CsMgCl3, thin (11-20)-oriented layer, about 7 Å thick (on the ordered crystal's own axes), with H for the outermost Cl by PBE0@PBE → calculated band-gap energy 5.89 eV
NiCu(11-20) surface (P-6m2), 4.9 Å film by DFT-PBEsol → net magnetic moment μ 0.21 μB/atom